First-principles data

Formula  Symmetry  System  Theory  Remark  Ionization energy [eV]
Janus SnSSe  P3m1  nanosheet, 4 layers  PBE+D3(BJ)  doubtful  6.34